compound; symmetry; system; theory; cell volume per atom [Å³/atom]
InGaAs2; Cm; +0.75% biaxial strain in the (001) plane; MACE-MPA-0 (machine-learned potential); 27
LaTi2PdIr; I4mm, tetragonal; -; vdW-DF-cx; 20